DFT results

Si0.5Ge0.5(100)-(2×1) with the dangling bond of every dimer atom saturated by one Cl, surface Cl atom (bonded to Si; 0.1 Å below the surface's top heavy atom; one of 4 alike) by r2SCAN ΔSCF on r2SCAN+rVV10 geometries (remark: one random arrangement of the alloy) => Cl 2p3/2 XPS binding energy on the vacuum scale with single-line experimental calibration 204.76 eV